Calculated properties

excess chlorine atom in a-Ru70Ta30, in one cell, at the highest saddle of the easiest endless path, with nearby atoms Ru 2.27, Ru 2.28, Ru 2.31, Ta 2.46, Ru 2.60, Ru 2.69, Ta 2.93 Å away, without zero-point energy; RPBE on rescaled r²SCAN geometries (remark: not checked against measurements; an unconverged hop may be higher; for H in metallic glasses such barriers are mostly above the measured ones; a learned potential made the glass); activation energy of permeability (per atom, from Cl2 gas): 3.14 eV; activation barrier for diffusion: 1.87 eV
excess hydrogen atom in a-W4N, in one cell, at the highest saddle of the easiest endless path, with nearby atoms W 1.76, W 1.77, W 1.79 Å away, without zero-point energy; r²SCAN (remark: not checked against measurements; for H in metallic glasses such barriers are mostly above the measured ones; a learned potential made the glass); activation energy of permeability (per atom, from H2 gas): 0.82 eV; activation barrier for diffusion: 1.07 eV
an extra Br atom in amorphous Ru50Ta50, in one cell, at the highest saddle of the easiest endless path, with nearby atoms Ru 2.43, Ta 2.49, Ta 2.50, Ru 2.53, Ta 2.62, Ru 2.70, Ru 2.76 Å away, without zero-point energy; r²SCAN (remark: not checked against measurements; for H in metallic glasses such barriers are mostly above the measured ones; a learned potential made the glass); activation energy of permeability (per atom, from Br2 gas): 4.27 eV
an extra O atom in amorphous Ti60Ni40, in one cell, at the highest saddle of the easiest endless path, with nearby atoms Ti 1.88, Ti 1.94, Ti 1.97, Ni 2.17 Å away, without zero-point energy; PBEsol on rescaled r²SCAN geometries (remark: not checked against measurements; for H in metallic glasses such barriers are mostly above the measured ones; a learned potential made the glass); per-atom activation energy of the permeation coefficient with spin-triplet O2 gas as the reference: -3.46 eV; activation barrier for diffusion: 2.27 eV
excess carbon atom in a-Ti42C17N41, in one cell, at the highest saddle of the easiest endless path, with nearby atoms N 2.03, Ti 2.05, Ti 2.08, Ti 2.10, Ti 2.21, N 2.27, Ti 2.30 Å away, without zero-point energy; r²SCAN (remark: not checked against measurements; an unconverged hop may be higher; exchange with the host's own atoms wasn't searched, and may be easier; for H in metallic glasses such barriers are mostly above the measured ones; a learned potential made the glass); E_P per atom, from diamond: 3.27 eV
excess carbon atom in a-W64B20N16, in one cell, at the highest saddle of the easiest endless path, with nearby atoms B 1.68, W 2.02, W 2.08, W 2.22, W 2.35 Å away, without zero-point energy; PBEsol on rescaled r²SCAN geometries (remark: not checked against measurements; for H in metallic glasses such barriers are mostly above the measured ones; a learned potential made the glass); E_P per atom, from diamond: 2.43 eV
an extra S atom in amorphous Ta2N, mean over cells, without zero-point energy; r²SCAN (remark: not checked against measurements; an unconverged hop may be higher; for H in metallic glasses such barriers are mostly above the measured ones; a learned potential made the glass); per-atom activation energy of the permeation coefficient with spin-triplet S2 gas as the reference: 1.05 eV
excess helium atom in a-Ti35Si22N43, in one cell, at the highest saddle of the easiest endless path, with nearby atoms Ti 1.93, Ti 2.21, N 2.25 Å away, without zero-point energy; PBEsol on rescaled r²SCAN geometries (remark: not checked against measurements; for H in metallic glasses such barriers are mostly above the measured ones; a learned potential made the glass); activation energy of permeability per atom relative to He gas: 2.56 eV
excess helium atom in a-WN, in one cell, at the highest saddle of the easiest endless path, with nearby atoms W 1.76, N 1.79, N 2.05 Å away, without zero-point energy; PBEsol on rescaled r²SCAN geometries (remark: not checked against measurements; for H in metallic glasses such barriers are mostly above the measured ones; a learned potential made the glass); activation energy of permeability per atom relative to He gas: 3.93 eV; activation barrier for diffusion: 3.07 eV
excess oxygen atom in a-VN, begun with parallel moments, in one cell, at the highest saddle of the easiest endless path, with nearby atoms V 1.93, V 1.98, V 2.00 Å away, without zero-point energy; PBEsol (remark: not checked against measurements; for H in metallic glasses such barriers are mostly above the measured ones; a learned potential made the glass); per-atom activation energy of the permeation coefficient with spin-triplet O2 gas as the reference: -1.24 eV
excess carbon atom in a-Ir45Ta55, mean over cells, without zero-point energy; PBEsol on rescaled r²SCAN geometries (remark: not checked against measurements; for H in metallic glasses such barriers are mostly above the measured ones; a learned potential made the glass); E_P per atom, from diamond: 1.29 eV; activation barrier for diffusion: 2.71 eV
an extra S atom in amorphous Ti42Si8N50, in one cell, at the highest saddle of the easiest endless path, with nearby atoms Ti 2.15, Ti 2.33, Ti 2.52 Å away, without zero-point energy; RPBE on rescaled r²SCAN geometries (remark: not checked against measurements; for H in metallic glasses such barriers are mostly above the measured ones; a learned potential made the glass); per-atom activation energy of the permeation coefficient with spin-triplet S2 gas as the reference: 0.73 eV